Crystal; Space group; Functional; Mean electron mass [m_e]
BaLaBiI8; C2; LDA; 0.49